Calculated properties

LAK on r²SCAN geometries run on amorphous In-Zn oxide (In:Zn = 2:1), Zn atom (bonded to 4 O at 1.96 to 2.03 Å), defect-free, quenched sample 8 (remark: such values missed their lab check; a learned potential made the glass) finished: zinc-67 quadrupolar coupling C_Q = 12.1 MHz
r²SCAN+rVV10 run on amorphous Y2Si2O7, one triplet O2 molecule, at one cell's lowest site, centred 2.36 Å from the nearest atom of the undisturbed glass, closest contact O to Y 2.55 Å, at rest (remark: a learned potential made the glass; the search can miss sites where the gas takes an electron or reacts) finished: net molecular charge (Bader) = -0.14 e, ratio of the molecule's spin magnetic moment to its gas-phase value = 0.94, molecular bond length = 1.227 Å, maximum atomic displacement of the glass = 0.35 Å, ΔE_strain of the amorphous host = 0.15 eV
PBEsol on r²SCAN geometries run on amorphous Al2O3 with no surface termination, one impact of a neutral 25 eV H atom, incident along the normal, aimed at a point 0.1 Å from the highest Al atom, on a line that passes 0.10 Å from Al 0.5 Å below the top and 1.69 Å from O at the top, slab at 0 K, at the moment of the greatest force on the projectile (remark: not checked against measurements; one trajectory, not a mean; a learned potential made the glass) finished: potential energy with respect to the substrate at rest and the projectile at infinite separation = 23.62 eV
rev-vdW-DF2 run on Si(CH3)2(N(C(CH3)(NCH3))(CH3)) adsorbed on the (0001) surface of cobalt finished: minimum adsorbate–surface N–Co distance = 2.01 Å, minimum adsorbate–surface Si–Co distance = 2.31 Å, longest C–N bond in the adsorbed species = 1.48 Å, d(C–C) in the adsorbate = 1.50 Å, d(N–Si) in the adsorbate = 1.92 Å, d(Si–C) in the adsorbate = 1.91 Å
HISS run on interstitial H near the interface of Al2O3 on Ge(001), 5.8 Å into the amorphous Al2O3 from interface 2, the lower (001) face of Ge against Al2O3, bonded to 1 O at charge +1, bonded to 2 Al at charge -1, Fermi level at the VBM of Ge, against H2 molecules (remark: one site in one model; its depth differs with its charge; not checked against measurements) finished: formation energy for a defect charge of -1 = 2.53 eV
DD-PBE0 on HSE06 geometries run on beta-silicon nitride, Mg_Si-O_i associate, q = -1, S = 1/2, approximate Cs symmetry finished: total magnesium spin population = 0.01 electrons, total nitrogen spin population = 0.37 electrons, total oxygen spin population = 0.60 electrons, total silicon spin population = 0.02 electrons
PBE0-D3(BJ)/SMD//B3LYP-D4 with 12 explicit outer waters run on ionization equilibrium [Bi(C6H6O7)(H2O)5]⁺ ⇌ H⁺ + [Bi(C6H5O7)(H2O)4] + H2O in aqueous media, ligand, in any protonation state: citrate (remark: the same calculation in ωB97M-V/SMD missed its lab check; the method's mean absolute error on like measurements is 2.2 log units) finished: pK_a at 25 °C = -1.8
r²SCAN+rVV10 run on methylated silica glass (SiCOH) with equal numbers of methyl groups and Si atoms (simulation cell Si22C22O33H66), reaction Si-O + CH3OH → Si-OCH3 + H-O of one molecule with one Si-O bond, product of attack on Si bonded to 3 O and 1 C at one representative 1.63 Å bond, displacing O bonded to 2 Si at 148° to that bond (remark: the glass is a bond-switching model) finished: leaving-group distance d(Si–O_lg) at the attacked Si = 3.48 Å, Si–O_mol distance at the attacked Si = 1.65 Å, O–H distance (O from the molecule, H the transferred atom) = 1.62 Å, internuclear distance r from the migrating H to the leaving-group O = 0.98 Å
r²SCAN on r²SCAN+rVV10 geometries run on pristine Pt(111), C atom (bonded to 3 H and Si; one of 3 alike) of intact adsorbed SiMe3Cl, surface coverage 0.94 nm⁻² (remark: at best metastable, as a reacted form is lower) finished: ground-state QTAIM charge of C = -0.81 e, QTAIM charge of C in the presence of the core hole, including the hole's charge = -1.47 e, Bader electrons gained by the adsorbate upon core-hole creation (overestimates the charge transfer) = 0.29, max–min spread in initial-state C 1s chemical shifts among like atoms = 0.16 eV
HSE06 on r²SCAN geometries run on amorphous In-Ga-Zn-O (In:Ga:Zn = 2:3:1), O atom (bonded to 1 In and 2 Ga; 3.76 Å from the defect) at interstitial H (charge -1; as a hydroxyl; nearest metals Zn at 2.2 Å, In at 2.4 Å, In at 2.6 Å, In at 2.8 Å and Ga at 3.3 Å) (remark: such values missed their lab check; a learned potential made the glass; metals trap two of the electrons, and in HSE06 such forms are almost never as stable as charge +1) finished: ¹⁷O quadrupolar coupling constant C_Q = 5.29 MHz
DFT-PBEsol run on a single Hf adatom at an A step (with a square microfacet) of Ru(0001) (remark: the same calculation in r2SCAN+rVV10 missed its lab check on barriers) finished: migration barrier on the upper terrace, by hopping = 0.322 eV, barrier to adatom hopping along the ascending step edge, on the lower terrace side = 0.633 eV, barrier for adatom descent by rolling over the step edge, from the upper-edge site = 0.833 eV, additional step-edge barrier for hopping down, taken as descent saddle energy minus terrace saddle energy = 0.922 eV, step-descent barrier by exchange, from the upper step edge = 0.462 eV, ES barrier for descent by exchange, E_saddle(step) − E_saddle(terrace) = 0.552 eV
DFT-PBEsol run on In impurity at the coincidence-matched Ru(0001)/Ta(110) (bcc) heterointerface, one solute per 0.76 nm² of interface, lattice-matched at 6:5 surface cells with a 19.5° twist, mismatch strain of 0.2% and -1.8% taken up by Ta (remark: not checked against measurements; an idealized interface, with no sites tried inside the Ta) finished: energy change on moving the solute from a substitutional site in bulk Ru to the most stable segregation site = -0.50 eV
DFT-r2SCAN run on RuSi (ruthenium monosilicide) (space group Pm-3m, cubic), shear plane (001), shear direction [100], remaining stresses zero (remark: past the first instability in r2SCAN) finished: shear force per unit deformed area at 35% shear strain = 24.4 GPa
r²SCAN ΔSCF on r²SCAN+rVV10 geometries run on bare Cu(111), O atom (bonded to C and Si, and to Cu of the surface) of intact adsorbed Si(OEt)4, coverage 0.67 per nm² (remark: its lab check passed, but had no case like this) finished: O 1s binding energy (referenced to the Fermi level, calibrated to one measured line) = 532.69 eV
DFT-r2SCAN run on polar orthorhombic (Pca21) Hf0.5Zr0.5O2 with Ga on 12.5% of the cation sites and compensating vacancies on 3.12% of the O sites, (111) film under 0% biaxial strain, one quasirandom Hf14Zr14Ga4O62 supercell, lowest of the unconstrained polarization-reversal paths found, 32 f.u. reversed (remark: not checked against measurements) finished: polarization switching barrier = 79.8 meV per formula unit
r²SCAN ΔSCF run on Si2N2O (space group Cmc21), vanadium (V, which isn't a vacancy) on Si's site, charge +1, atom: O with 1 Si at 1.65 Å and 1 V at 1.73 Å, 1.7 Å from the defect (remark: such values missed their lab check) finished: ΔBE(O 1s) vs. defect-free bulk = 0.31 eV, initial-state O 1s binding-energy shift with respect to the pristine crystal = 1.36 eV, final-state contribution to the O 1s core-level shift relative to the perfect crystal = -1.05 eV
HSE06 on r²SCAN geometries run on amorphous In-Ga-Zn oxide (In:Ga:Zn = 3:2:1), In atom (bonded to 6 O; 2.82 Å from the defect) at interstitial H (charge -1; as H on metal; nearest metals In at 1.9 Å, In at 2.2 Å, In at 2.7 Å, In at 2.8 Å and Ga at 2.9 Å) (remark: such values missed their lab check, which had only other elements; a learned potential made the glass; usually not the lowest form at this charge) finished: ¹¹⁵In C_Q = 212 MHz
r²SCAN+rVV10 run on a shorted capacitor of polar (Pca21) Hf0.5Zr0.5O2 (111) between Rh(111) electrodes, 6 cation planes thick, ordered alloy, fcc Rh strained to fit the film, abrupt single-domain model, polarization counted from cubic fluorite, with 1/2 H added for each outermost cation at its top interface, polarized away from the top interface (remark: not checked against measurements) finished: out-of-plane polarization change ΔPz from cubic fluorite to the film-center structure at zero field = 32.1 μC/cm², electric displacement D at the film center = 32.2 μC/cm², mid-film strain along the film normal, referenced to bulk with identical in-plane lattice constants = 0.0 %, mean cation–anion relative polar displacement along the plane normal in the bulk = 0.17 Å
DFT-HSE06 run on rhombohedral LaAlO3 (space group R-3c), Mg on Al's site next to a vacancy of O, in its lowest form at each charge (remark: rough, as the host's stress is far from linear; the supercell may bias an open shell's anisotropy; it may have changed its form; not checked against measurements) finished: Fermi level above EV at which the stable charge state changes between 0 and -1, with -2% biaxial strain in the (001) plane = 4.124 eV
optB86b-vdW run on bilayer of α-In2Se3-type In2Te3 (fourfold side down) on α-In2Se3-type In2Te3 (fourfold side up) midway between AcBbA BaAcB and AcBbA CbBaC stacking, registry given bottom first, anions in caps (remark: not checked against measurements; sensitive to the choice of valence shells) finished: interlayer gap Δz between the interfacial atomic planes = 3.392 Å
DFT-r2SCAN run on RuAl (ruthenium aluminide) (space group Pm-3m, cubic), Br trapped at a vacancy of Ru, Br coordinated by 8 Al and 6 Ru finished: d_min(Br-Al) = 2.79 Å, d_min(Br-Ru) = 2.96 Å, Br offset from the closest perfect-lattice Ru position (a vacancy) = 0.00 Å
RPBE on r²SCAN geometries run on Ti2N (dititanium nitride) (space group P4_2/mnm, tetragonal), vacancy-mediated K diffusion, substituting for Ti, as a complex with a vacant Ti site (remark: not checked against measurements; the host rearranges differently round the pair and the lone vacancy) finished: impurity–vacancy binding energy (positive if attractive) = 1.38 eV
DD-r²SCAN run on α-gallium nitride, Ca_Ga-Cd_Ga associate, spin-polarized, total moment 1 μB at charge state -1 and 0 μB at charge state -2, not the lowest-energy structure but a metastable one at charge state -2 (remark: the pair isn't bound at some charges; such values missed their lab check) finished: vertical emission energy for recombination of a conduction band electron with the defect in charge state -1 = 1.46 eV, E_abs for electron photoemission to the conduction band from q = -2 (vertical) = 2.60 eV, classical (Franck-Condon) emission energy for radiative hole capture at charge -2 = 1.09 eV, E_abs for hole photoemission to the valence band from q = -1 (vertical) = 2.23 eV
PBEsol ΔSCF on r²SCAN+rVV10 geometries run on aminated monoclinic HfO2(001) slab with 3.8 NH2 and 3.8 OH per nm², both in bridge sites, Cl atom (in ClMoO2; bonded to Mo) of the adsorbed product of the step N-H* + MoO2Cl2 → N-MoO2Cl* + HCl, surface coverage 0.95 nm⁻² (remark: not checked against measurements; the surface is metastable, as it has a lower form; the product may have lower forms) finished: Cl 2p3/2 XPS chemical shift referenced to the Cl atom bonded to Mo in the free MoO2Cl2 molecule = -3.38 eV